Relaxed structures from a DFT study of these cases, among others:
- the reaction H(surface) + HI(g) → I(surface) + H2(g) on Si(111), with one H on each top Si atom, after replacing 0.9 H per nm² by I
- the reaction H(surface) + 1/2 I2(g) → I(surface) + 1/2 H2(g) on Si(111), with one H on each top Si atom, after replacing 0.9 H per nm² by I
- the removal of one surface atom as SiI(g) on Si(111), with one H on each top Si atom, after replacing 0.9 H per nm² by I
- the removal of one surface atom as SiH(g) on Si(111), with one H on each top Si atom
- the reaction H(surface) + HI(g) → I(surface) + H2(g) on Si(111), with one H on each top Si atom, after replacing 2.6 H per nm² by I
- the reaction H(surface) + 1/2 I2(g) → I(surface) + 1/2 H2(g) on Si(111), with one H on each top Si atom, after replacing 2.6 H per nm² by I
- the removal of one surface atom as SiI(g) on Si(111), with one H on each top Si atom, after replacing 2.6 H per nm² by I
- the removal of one surface atom as SiI2(g) on Si(111), with one H on each top Si atom, after replacing 2.6 H per nm² by I

They can include metastable forms and reference structures, such as a clean host or a free molecule. Learned potentials proposed many of the starting structures, and made any amorphous part.

The surface at one coverage (H17ISi54), relaxed in r2SCAN+rVV10 with the first 27 atoms held:
72
Lattice="11.531 0 0 -5.7655 9.9861 0 0 0 30" pbc="T T F"
H 1.922 1.11 2
H 5.765 1.11 2
H 9.609 1.11 2
H 0 4.438 2
H 3.844 4.438 2
H 7.687 4.438 2
H -1.922 7.767 2
H 1.922 7.767 2
H 5.766 7.767 2
Si 1.922 1.11 3.496
Si 5.765 1.11 3.496
Si 9.609 1.11 3.496
Si 0 4.438 3.496
Si 3.844 4.438 3.496
Si 7.687 4.438 3.496
Si -1.922 7.767 3.496
Si 1.922 7.767 3.496
Si 5.766 7.767 3.496
Si 0 0 4.28
Si 3.844 0 4.28
Si 7.687 0 4.28
Si -1.922 3.329 4.28
Si 1.922 3.329 4.28
Si 5.766 3.329 4.28
Si -3.844 6.657 4.28
Si 0 6.657 4.28
Si 3.844 6.657 4.28
Si 3.843 0.003 6.629
Si 7.689 0.003 6.628
Si 11.528 0.003 6.628
Si 1.921 3.33 6.63
Si 5.764 3.33 6.63
Si 9.609 3.327 6.628
Si 0.001 6.658 6.629
Si 3.843 6.658 6.63
Si 7.685 6.658 6.629
Si 0 2.221 7.417
Si 3.843 2.221 7.419
Si 7.686 2.221 7.417
Si -1.922 5.548 7.41
Si 1.921 5.549 7.419
Si 5.765 5.549 7.419
Si -3.846 8.879 7.41
Si 0.001 8.879 7.41
Si 3.843 8.877 7.417
Si -0.001 2.221 9.768
Si 3.843 2.22 9.771
Si 7.686 2.221 9.768
Si -1.923 5.534 9.763
Si 1.921 5.55 9.771
Si 5.765 5.55 9.771
Si -3.858 8.886 9.763
Si 0.013 8.886 9.763
Si 3.843 8.878 9.768
Si 1.921 1.115 10.538
Si 5.765 1.115 10.537
Si 9.608 1.111 10.53
Si 0.002 4.439 10.537
Si 3.843 4.44 10.533
Si 7.683 4.439 10.537
Si -1.923 7.769 10.47
Si 1.924 7.767 10.537
Si 5.762 7.767 10.537
H 1.913 1.114 12.031
H 5.773 1.114 12.031
H 9.608 1.111 12.026
H -0.003 4.432 12.031
H 3.843 4.44 12.028
H 7.688 4.432 12.031
H 1.927 7.775 12.031
H 5.758 7.774 12.031
I -1.922 7.769 12.954

The surface at one coverage (H15I3Si54), relaxed in r2SCAN+rVV10 with the first 27 atoms held:
72
Lattice="11.531 0 0 -5.7655 9.9861 0 0 0 30" pbc="T T F"
H 1.922 1.11 2
H 5.765 1.11 2
H 9.609 1.11 2
H 0 4.438 2
H 3.844 4.438 2
H 7.687 4.438 2
H -1.922 7.767 2
H 1.922 7.767 2
H 5.766 7.767 2
Si 1.922 1.11 3.496
Si 5.765 1.11 3.496
Si 9.609 1.11 3.496
Si 0 4.438 3.496
Si 3.844 4.438 3.496
Si 7.687 4.438 3.496
Si -1.922 7.767 3.496
Si 1.922 7.767 3.496
Si 5.766 7.767 3.496
Si 0 0 4.28
Si 3.844 0 4.28
Si 7.687 0 4.28
Si -1.922 3.329 4.28
Si 1.922 3.329 4.28
Si 5.766 3.329 4.28
Si -3.844 6.657 4.28
Si 0 6.657 4.28
Si 3.844 6.657 4.28
Si -0.001 -0.001 6.629
Si 3.845 0.002 6.629
Si 7.685 0.002 6.629
Si -1.921 3.331 6.629
Si 1.919 3.331 6.629
Si 5.765 3.328 6.629
Si -3.846 6.66 6.629
Si -0.001 6.657 6.629
Si 3.845 6.66 6.629
Si -0.001 2.218 7.415
Si 3.841 2.221 7.415
Si 7.689 2.221 7.415
Si 5.765 5.547 7.415
Si -1.924 5.55 7.415
Si 1.923 5.55 7.415
Si -3.842 8.879 7.415
Si -0.001 8.876 7.415
Si 3.841 8.879 7.415
Si -0.001 2.205 9.769
Si 3.83 2.228 9.769
Si 7.7 2.228 9.769
Si 5.765 5.534 9.769
Si -1.936 5.557 9.769
Si 1.934 5.557 9.769
Si -3.831 8.886 9.769
Si -0.001 8.863 9.769
Si 3.83 8.886 9.769
Si 5.765 1.111 10.48
Si -0.001 4.44 10.48
Si 5.765 7.769 10.48
Si 1.921 1.111 10.555
Si 9.608 1.111 10.555
Si 3.843 4.44 10.554
Si 7.687 4.44 10.554
Si -1.923 7.769 10.555
Si 1.921 7.769 10.554
H 1.921 1.111 12.046
H 9.608 1.112 12.046
H 3.843 4.44 12.046
H 7.687 4.44 12.046
H -1.922 7.769 12.046
H 1.921 7.769 12.046
I 5.765 1.112 12.959
I 0 4.44 12.959
I 5.765 7.769 12.958

The surface at one coverage (H12I6Si54), relaxed in r2SCAN+rVV10 with the first 27 atoms held:
72
Lattice="11.531 0 0 -5.7655 9.9861 0 0 0 30" pbc="T T F"
H 1.922 1.11 2
H 5.765 1.11 2
H 9.609 1.11 2
H 0 4.438 2
H 3.844 4.438 2
H 7.687 4.438 2
H -1.922 7.767 2
H 1.922 7.767 2
H 5.766 7.767 2
Si 1.922 1.11 3.496
Si 5.765 1.11 3.496
Si 9.609 1.11 3.496
Si 0 4.438 3.496
Si 3.844 4.438 3.496
Si 7.687 4.438 3.496
Si -1.922 7.767 3.496
Si 1.922 7.767 3.496
Si 5.766 7.767 3.496
Si 0 0 4.28
Si 3.844 0 4.28
Si 7.687 0 4.28
Si -1.922 3.329 4.28
Si 1.922 3.329 4.28
Si 5.766 3.329 4.28
Si -3.844 6.657 4.28
Si 0 6.657 4.28
Si 3.844 6.657 4.28
Si 0.001 0 6.632
Si 3.839 0.004 6.636
Si 7.687 0.001 6.619
Si -1.922 3.33 6.619
Si 1.923 3.329 6.632
Si 5.761 3.332 6.636
Si -0.001 6.659 6.619
Si 3.845 6.657 6.632
Si 7.683 6.661 6.636
Si -0.004 2.222 7.405
Si 3.844 2.22 7.441
Si 7.687 2.22 7.397
Si -1.922 5.549 7.397
Si 5.766 5.549 7.441
Si 1.918 5.551 7.405
Si -3.844 8.878 7.441
Si 0 8.878 7.397
Si 3.84 8.879 7.405
Si 7.704 2.209 9.743
Si -1.905 5.538 9.743
Si 0.017 8.867 9.743
Si -0.016 2.229 9.751
Si 3.847 2.218 9.816
Si 5.768 5.546 9.816
Si 1.905 5.558 9.751
Si -3.841 8.875 9.816
Si 3.827 8.887 9.751
Si 1.895 1.126 10.537
Si 5.792 1.094 10.516
Si 9.614 1.107 10.547
Si 0.005 4.436 10.547
Si 7.714 4.423 10.516
Si 3.817 4.454 10.537
Si -1.895 7.752 10.516
Si 1.926 7.765 10.547
Si 5.739 7.783 10.537
H 9.604 1.113 12.036
H -0.005 4.442 12.036
H 1.917 7.771 12.036
I 6.004 0.978 12.968
I 1.696 1.246 12.989
I 7.925 4.304 12.968
I 3.618 4.574 12.989
I -1.683 7.636 12.968
I 5.539 7.902 12.989

The surface at one coverage (H9I9Si54), relaxed in r2SCAN+rVV10 with the first 27 atoms held:
72
Lattice="11.531 0 0 -5.7655 9.9861 0 0 0 30" pbc="T T F"
H 1.922 1.11 2
H 5.765 1.11 2
H 9.609 1.11 2
H 0 4.438 2
H 3.844 4.438 2
H 7.687 4.438 2
H -1.922 7.767 2
H 1.922 7.767 2
H 5.766 7.767 2
Si 1.922 1.11 3.496
Si 5.765 1.11 3.496
Si 9.609 1.11 3.496
Si 0 4.438 3.496
Si 3.844 4.438 3.496
Si 7.687 4.438 3.496
Si -1.922 7.767 3.496
Si 1.922 7.767 3.496
Si 5.766 7.767 3.496
Si 0 0 4.28
Si 3.844 0 4.28
Si 7.687 0 4.28
Si -1.922 3.329 4.28
Si 1.922 3.329 4.28
Si 5.766 3.329 4.28
Si -3.844 6.657 4.28
Si 0 6.657 4.28
Si 3.844 6.657 4.28
Si 0 0.001 6.629
Si 3.843 0.001 6.629
Si 7.687 0.001 6.629
Si -1.922 3.33 6.629
Si 1.921 3.33 6.629
Si 5.765 3.33 6.629
Si -3.844 6.659 6.629
Si 0 6.659 6.629
Si 3.843 6.659 6.629
Si 0 2.22 7.415
Si 3.843 2.22 7.415
Si 7.687 2.22 7.415
Si -1.922 5.549 7.415
Si 1.921 5.549 7.415
Si 5.765 5.549 7.415
Si -3.844 8.878 7.415
Si 0 8.878 7.415
Si 3.843 8.878 7.415
Si -0.001 2.218 9.77
Si 3.842 2.218 9.77
Si 7.686 2.218 9.77
Si -1.923 5.547 9.77
Si 1.92 5.547 9.77
Si 5.764 5.547 9.77
Si -3.845 8.875 9.77
Si -0.001 8.875 9.77
Si 3.842 8.875 9.77
Si 1.921 1.109 10.536
Si 5.764 1.109 10.536
Si 9.608 1.109 10.536
Si -0.001 4.437 10.536
Si 3.842 4.437 10.536
Si 7.686 4.438 10.536
Si -1.923 7.766 10.536
Si 1.921 7.766 10.536
Si 5.764 7.766 10.536
I 1.923 1.119 12.983
I 5.766 1.118 12.983
I 9.611 1.119 12.983
I 0.001 4.447 12.983
I 3.845 4.448 12.983
I 7.688 4.448 12.983
I -1.921 7.776 12.983
I 1.923 7.776 12.983
I 5.767 7.776 12.983
